First-principles data

formula	case	functional	remark	work function of the unfunctionalized surface [eV]
adsorbate-free Al(111) surface	ordered monolayer of the phosphonic acid C18H39O3P (R-PO(OH)2 → RPO3H* + ½ H2, R = octadecyl), 4.84 molecules/nm², 1 per cell	BEEF-vdW on rev-vdW-DF2 geometries	not checked against measurements	4.32
bare Ir(111)	ordered monolayer of the phosphonic acid C6H2F5O3P (R-PO(OH)2 → RPO3H* + ½ H2, R = pentafluorophenyl), 3.14 molecules per nm², 2 per cell	BEEF-vdW on rev-vdW-DF2 geometries	not checked against measurements	5.72
adsorbate-free Cu(111) surface	ordered monolayer of the alcohol C10H5F17O (R-OH → RO* + ½ H2, R = 1H,1H,2H,2H-perfluorodecyl), 3.64 molecules/nm², 2 per cell	optB88-vdW on rev-vdW-DF2 geometries	not checked against measurements; noisy by about 0.05 eV	5.06